Calculated properties

[PET-OMat-S (machine-learned potential)] CoPt₂Ni₂Si₄ (P3m1): bulk modulus B0 = 138 GPa
[GFN1-xTB (tight binding)] Ga₄Al₃P₇ (I4̄m2): bulk modulus B0 = 69 GPa